Simulation summary

DFT (r2SCAN) predicts that NiInSn3 [C2/m] has a size of the In NMR quadrupolar coupling CQ of 218 MHz and a maximum indium nuclear quadrupole resonance (NQR) frequency of 34.1 MHz.
r2SCAN+rVV10 gives Cu2Sb2S5 [C2/m] a size of the Sb NMR quadrupolar coupling CQ of 266 MHz and a maximum antimony nuclear quadrupole resonance (NQR) frequency of 79.9 MHz.
r2SCAN+rVV10 predicts that Ba12In3O4 [Im-3] has a size of the In NMR quadrupolar coupling CQ of 49.5 MHz, a maximum indium nuclear quadrupole resonance (NQR) frequency of 8.01 MHz, an electric field gradient (EFG) Vzz at oxygen nuclei of 0.49 ×10²¹ V/m², an EFG asymmetry (O) of 0.00, a size of the O NMR quadrupolar coupling CQ of 0.306 MHz and a maximum oxygen nuclear quadrupole resonance (NQR) frequency of 0.092 MHz.
DFT (r2SCAN) predicts that MgPt2B [P6_222] has a size of the B NMR quadrupolar coupling CQ of 1.36 MHz and a maximum boron nuclear quadrupole resonance (NQR) frequency of 0.708 MHz.
DFT (r2SCAN) gives SrCaYRuO6 [Pc] a size of the Ca NMR quadrupolar coupling CQ of 2.14 MHz, a maximum calcium nuclear quadrupole resonance (NQR) frequency of 0.451 MHz, an electric field gradient (EFG) Vzz at yttrium nuclei of 1.71 ×10²¹ V/m², an EFG asymmetry (Y) of 0.46, an electric field gradient (EFG) Vzz at ruthenium nuclei of -0.82 ×10²¹ V/m² and an EFG asymmetry (Ru) of 0.95.
DFT (r2SCAN) predicts that MgRu2B2 [P4/mbm] has a size of the Ru NMR quadrupolar coupling CQ of 44.1 MHz, a maximum ruthenium nuclear quadrupole resonance (NQR) frequency of 13.2 MHz, an electric field gradient (EFG) Vzz at boron nuclei of 0.21 ×10²¹ V/m², an EFG asymmetry (B) of 0.92, a size of the B NMR quadrupolar coupling CQ of 0.203 MHz and a maximum boron nuclear quadrupole resonance (NQR) frequency of 0.115 MHz.
r2SCAN+U predicts that LiMnGe2O6 [C2/c] has a size of the Mn NMR quadrupolar coupling CQ of 16.0 MHz, a maximum manganese nuclear quadrupole resonance (NQR) frequency of 4.36 MHz, an electric field gradient (EFG) Vzz at germanium nuclei of -5.29 ×10²¹ V/m², an EFG asymmetry (Ge) of 0.66, a size of the Ge NMR quadrupolar coupling CQ of 25.0 MHz and a maximum germanium nuclear quadrupole resonance (NQR) frequency of 4.02 MHz.
r2SCAN+rVV10 gives Na2BaAg2Sb2 [R-3m] a size of the Ba NMR quadrupolar coupling CQ of 0.638 MHz, a maximum barium nuclear quadrupole resonance (NQR) frequency of 0.319 MHz, an electric field gradient (EFG) Vzz at silver nuclei of 16.3 ×10²¹ V/m², an EFG asymmetry (Ag) of 0.00, an electric field gradient (EFG) Vzz at antimony nuclei of -10.0 ×10²¹ V/m² and an EFG asymmetry (Sb) of 0.00.
r2SCAN+rVV10 gives C14H18BrNO3 [P-1] a size of the Br NMR quadrupolar coupling CQ of 541 MHz and a maximum bromine nuclear quadrupole resonance (NQR) frequency of 271 MHz.
DFT (r2SCAN) gives BaTb2ZnO5 [Pnma] a size of the Zn NMR quadrupolar coupling CQ of 12.8 MHz and a maximum zinc nuclear quadrupole resonance (NQR) frequency of 3.82 MHz.
DFT (r2SCAN) predicts that CuAu4Zn2Sn [R-3m] has a size of the Zn NMR quadrupolar coupling CQ of 12.7 MHz, a maximum zinc nuclear quadrupole resonance (NQR) frequency of 3.81 MHz, an electric field gradient (EFG) Vzz at tin nuclei of 9.88 ×10²¹ V/m² and an EFG asymmetry (Sn) of 0.00.
DFT (r2SCAN) predicts that ZrTa2Ir2Ga2 [R-3m] has a size of the Ta NMR quadrupolar coupling CQ of 658 MHz, a maximum tantalum nuclear quadrupole resonance (NQR) frequency of 141 MHz, an electric field gradient (EFG) Vzz at gallium nuclei of 9.51 ×10²¹ V/m², an EFG asymmetry (Ga) of 0.00, a size of the Ga NMR quadrupolar coupling CQ of 39.3 MHz and a maximum gallium nuclear quadrupole resonance (NQR) frequency of 19.7 MHz.
r2SCAN+U gives Rb2Sr2NpO6 [C2/m] a size of the Sr NMR quadrupolar coupling CQ of 66.0 MHz and a maximum strontium nuclear quadrupole resonance (NQR) frequency of 11.0 MHz.
DFT (r2SCAN) predicts that BaGa2(P2O7)2 [P-1] has a size of the Ga NMR quadrupolar coupling CQ of 5.60 MHz and a maximum gallium nuclear quadrupole resonance (NQR) frequency of 3.01 MHz.
DFT (r2SCAN) predicts that Ba2Zn2GeSi [P-6m2] has a size of the Ge NMR quadrupolar coupling CQ of 16.7 MHz, a maximum germanium nuclear quadrupole resonance (NQR) frequency of 2.79 MHz, an electric field gradient (EFG) Vzz at silicon nuclei of -1.38 ×10²¹ V/m² and an EFG asymmetry (Si) of 0.00.
DFT (r2SCAN) gives Na2LaBiO4 [P2/m] a size of the Bi NMR quadrupolar coupling CQ of 88.8 MHz and a maximum bismuth nuclear quadrupole resonance (NQR) frequency of 14.4 MHz.